DFT results

BLYP gives tetragonal hafnium nickel silicide HfNi₂Si₂ (I4/mmm) a density of states within about 0.2 eV of the Fermi energy of 0.541 states/eV per atom.
r2SCAN+rVV10 predicts that cubic palladium phosphide Pd₂P (Fm-3m) (fixed Cu₂P cell) has a density of states within about 0.2 eV of the Fermi energy of 0.554 states/eV per atom, an average vF of 6.860 10⁵ m/s, a direction-averaged ωp of 7.630 eV and a ⟨ρλ⟩ (orientational average) of 6.483 10⁻¹⁶ Ω m².
r2SCAN gives tetragonal Lu-Mo compound LuMo₅ (P4/mmm) (under uniaxial strain of -1% in the [100] direction) a density of states within about 0.2 eV of the Fermi energy of 0.725 states/eV per atom, a strain energy Es of 1.658 meV atom⁻¹ and a σ (uniaxial, tension positive) of -3.004 GPa.
HSE06 gives Sc3CoAl3Ge2 (P-62m) a density of states within about 0.2 eV of the Fermi energy of 0.211 states/eV per atom, an arithmetic mean of the Voigt and Reuss shear moduli of 88.63 GPa, a Young's modulus (Voigt–Reuss–Hill average) of 209.7 GPa, a stiffness matrix element C11 of 210.1 GPa, a stiffness matrix element C12 of 52.56 GPa and a stiffness matrix element C13 of 62.81 GPa.
PBEsol predicts that tetragonal tantalum cobalt germanide TaCoGe (P4/nmm) (fixed ZrCoGe cell) has a density of states within about 0.2 eV of the Fermi energy of 0.510 states/eV per atom.
r2SCAN+rVV10 predicts that Zr4CoCu (Cmmm) has a density of states within about 0.2 eV of the Fermi energy of 0.646 states/eV per atom.
r2SCAN predicts that HfNi2Cu (P4/mmm) has a density of states within about 0.2 eV of the Fermi energy of 0.283 states/eV per atom, an average vF of 5.970 10⁵ m/s, a direction-averaged ωp of 4.566 eV, a Drude plasma frequency for light polarized in the basal plane of 5.141 eV, a Drude plasma frequency for light polarized along c of 3.112 eV and a ⟨ρλ⟩ (orientational average) of 14.74 10⁻¹⁶ Ω m².
BEEF-vdW predicts that RhB (I41md) has a density of states within about 0.2 eV of the Fermi energy of 0.364 states/eV per atom, an average vF of 3.122 10⁵ m/s, a direction-averaged ωp of 3.491 eV, a Drude plasma frequency for light polarized in the basal plane of 3.247 eV, a Drude plasma frequency for light polarized along c of 3.933 eV and a ⟨ρλ⟩ (orientational average) of 18.52 10⁻¹⁶ Ω m².
r2SCAN gives hexagonal Y-La-Ni-Ga compound YLaNi₄Ga₂ (P-6m2) a density of states within about 0.2 eV of the Fermi energy of 0.597 states/eV per atom.
WC predicts that hexagonal titanium vanadium indium carbide TiVInC (P6₃mc) has a density of states within about 0.2 eV of the Fermi energy of 0.626 states/eV per atom.
PBEsol gives Ta2NbRh (P4/mmm) a density of states within about 0.2 eV of the Fermi energy of 0.744 states/eV per atom, an average vF of 4.061 10⁵ m/s, an arithmetic mean of the Voigt and Reuss shear moduli of 81.90 GPa, a Young's modulus (Voigt–Reuss–Hill average) of 219.5 GPa, a stiffness matrix element C11 of 329.8 GPa and a stiffness matrix element C12 of 191.2 GPa.
HSE06 predicts that cubic Sr-La-Zn-In compound SrLaZnIn (F-43m) (fixed CaLaZnIn cell) has a density of states within about 0.2 eV of the Fermi energy of 0.477 states/eV per atom and an average vF of 4.459 10⁵ m/s.
r2SCAN+D3(BJ)-ATM gives MgNb2Ir3 (P4/mmm) a density of states within about 0.2 eV of the Fermi energy of 0.749 states/eV per atom.
SG4 gives hexagonal ordered ZrAgGa₀.₅Al₀.₅ (P-6m2) a density of states within about 0.2 eV of the Fermi energy of 0.775 states/eV per atom.
TM predicts that cubic In-Li compound In₃Li (Pm-3m) (remark: doubtful: the k-mesh, or the interpolation on it, may be too coarse) has a density of states within about 0.2 eV of the Fermi energy of 0.408 states/eV per atom and an average vF of 11.37 10⁵ m/s.
PBEsol predicts that tetragonal tungsten germanide W₃Ge (P4/mmm) has a density of states within about 0.2 eV of the Fermi energy of 0.810 states/eV per atom, an average vF of 4.612 10⁵ m/s, a direction-averaged ωp of 6.390 eV, a Drude plasma frequency for light polarized in the basal plane of 6.155 eV, a Drude plasma frequency for light polarized along c of 6.834 eV and a ⟨ρλ⟩ (orientational average) of 6.996 10⁻¹⁶ Ω m².
LDA gives Ti2ZnGe3 (Amm2) (+2% biaxial strain in the (100) plane, other dimensions held) a density of states within about 0.2 eV of the Fermi energy of 0.534 states/eV per atom.
PBEsol predicts that A15 Nb₃Au (under biaxial strain of -1.5% in the (111) plane) has a density of states within about 0.2 eV of the Fermi energy of 1.339 states/eV per atom, a strain energy Es of 5.155 meV atom⁻¹ and a mean in-plane stress σ∥ (positive = tensile) of -3.469 GPa.
MS-B86bl predicts that YZr2N3 (I4/mmm) (+1% biaxial strain in the (001) plane, other dimensions held) has a density of states within about 0.2 eV of the Fermi energy of 0.272 states/eV per atom, a strain energy Es of 4.083 meV atom⁻¹ and a mean in-plane stress σ∥ (positive = tensile) of 5.186 GPa.
r2SCAN predicts that orthorhombic zirconium molybdenum carbide ZrMo₂C (Cmmm) has a density of states within about 0.2 eV of the Fermi energy of 0.747 states/eV per atom, an average vF of 3.391 10⁵ m/s, a direction-averaged ωp of 4.584 eV and a ⟨ρλ⟩ (orientational average) of 10.10 10⁻¹⁶ Ω m².
LDA gives hexagonal Sb₂Te (P-3m1) (under biaxial strain of +2% in the (0001) plane) a density of states within about 0.2 eV of the Fermi energy of 0.055 states/eV per atom.
vdW-DF3-opt1 predicts that tetragonal cadmium yttrium tin nitride Cd₂YSnN (P4/mmm) has a density of states within about 0.2 eV of the Fermi energy of 0.259 states/eV per atom.
r2SCAN gives tetragonal Sr-Mg-Ti-Pt compound SrMgTiPt₂ (I-4m2) a density of states within about 0.2 eV of the Fermi energy of 0.794 states/eV per atom.
r2SCAN predicts that hexagonal Ta-Ru-Co compound TaRuCo (P6₃/mmc) (under uniaxial strain of -1.5% in the [0001] direction) has a density of states within about 0.2 eV of the Fermi energy of 0.593 states/eV per atom, a strain energy Es of 3.945 meV atom⁻¹ and a σ (uniaxial, tension positive) of -6.250 GPa.